(01-15) CoNi surface (R-3m)
functional: r²SCAN
γ_surf: 2.54 J/m2

Sc4Hf2Tc3Al3 (P-3m1), (11-21) surface
functional: r²SCAN
γ_surf: 1.97 J/m2

Hf2TiPt3Zn3 (Cmcm), (001) surface
functional: r²SCAN
γ_surf: 1.68 J/m2

NbTeI (P31m), (0001) surface
functional: r2SCAN+rVV10
remark: may be polar
γ_surf: 0.20 J/m2

(061) Y6Bi5Te7 surface (C222)
functional: r2SCAN+rVV10
γ_surf: 0.61 J/m2

(211) Sn3P4 surface (P-43m)
functional: r²SCAN
remark: may be polar
γ_surf: 0.55 J/m2

BaMgBi2 (I4/mmm), (118) surface
functional: r2SCAN+rVV10
γ_surf: 0.64 J/m2

(010) orthorhombic perovskite strontium zirconium oxide surface (Pnma)
functional: r²SCAN
γ_surf: 1.25 J/m2

(11-1) MgTa4O11 surface (C2)
functional: r²SCAN
γ_surf: 1.22 J/m2

(001) Mn4CuGa2 surface (I4/mmm)
functional: r²SCAN
γ_surf: 1.49 J/m2

(012) ordered K0.5Na0.5LiMgSiS4 surface (Pca21)
functional: r2SCAN+rVV10
remark: perhaps lowered by a distortion
γ_surf: 0.51 J/m2

Hg2As3P (Pc), (001) surface
functional: r²SCAN
γ_surf: 0.31 J/m2